[DFT (LDA)] YAuSi (P6₃/mmc, hexagonal), lattice fixed to that of YCuSi: average DOS within approximately ±0.2 eV of the Fermi level = 0.383 states/eV per atom
[WC] Sc4AgNi2Zn (R-3m) (remark: doubtful: it includes the strain energy of another functional's geometry): formation energy from the elements = -0.39 eV per atom
[vdW-DF2] BeFe₂Si (P4/mmm, tetragonal): transverse wave speed cT in a polycrystalline solid = 4.076 km/s, Debye temperature from elastic constants = 623.0 K
[DFT-HSE06] Cu₂ZnGaTe₄ (Aem2, orthorhombic): average DOS within approximately ±0.4 eV of the Fermi level = 0.313 states/eV per atom
[SevenNet-l3i5 (machine-learned potential)] TaNbPt (P4/nmm): stiffness matrix element C44 = 47.69 GPa, Poisson's ratio (Hill) = 0.396, longitudinal sound velocity vl (polycrystalline) = 4.080 km/s, transverse wave speed cT in a polycrystalline solid = 1.692 km/s, Debye temperature from elastic constants = 219.3 K
[HSE06+D3(BJ)] C₁₀H₈N₃O₆V (C2, monoclinic): computed direct band gap = 4.169 eV
[PET-MAD-S 1.6+D3(BJ) (machine-learned potential)] Rb2Na2Ag2SbP (Pm): min. optical phonon freq. at Γ (imag. as negative) = 58.75 cm-1
[DFT-PBEsol] Nb₂Mo₂CN₂ (Imm2, orthorhombic): computed electronic band gap = 0.00 eV
[DFT-HSE06] Zn₂Cd₆S₇Se (P3m1, trigonal): strong-absorption onset (α = 10 μm⁻¹) = 3.630 eV, reflectance R at λ = 589 nm = 17.79 %, refractive index n (λ = 589 nm) = 2.457, extinction coefficient k at 589 nm = 0.071, refractive index n (λ = 193 nm) = 2.480, extinction coefficient k at 193 nm = 1.412
[PET-OMat-S+D3(BJ) (machine-learned potential)] HgF (dimercury difluoride) (I4/mmm, tetragonal), at a pressure of 0.5 GPa: min. optical phonon freq. at Γ (imag. as negative) = 40.83 cm-1
[DFT-PBEsol] Ca₂WSeO₈ (P2/c, monoclinic), +2.25% strain applied along the [100] axis: effective mass of electrons = 1.04 m_e
[PET-OMAD-S+D3(BJ) (machine-learned potential)] GaAlS₃ (Cmc2₁, orthorhombic): bulk modulus = 53 GPa
[DFT-HSE06] InGa6P5As2 (R3m): computed direct band gap = 1.282 eV
[PBEsol+D3] Ga₄Al₃SbAs₆ (R3m, rhombohedral) (remark: doubtful: it includes the strain energy of another functional's geometry): formation energy from the elements = -0.31 eV per atom
[DFT-r2SCAN] Al₅PAs₄ (R-3m, rhombohedral): cell length a = 3.676 Å, cell length c = 45.47 Å, crystal density = 4.359 g/cm³, mean NN distance = 2.593 Å, shortest As–neighbor distance in the first coordination shell = 2.608 Å, maximum first-shell bond length around arsenic = 2.641 Å
[DFT-r2SCAN] RbSbF4 (C2) (remark: doubtful: two programs disagree under PBEsol): cell length a = 7.802 Å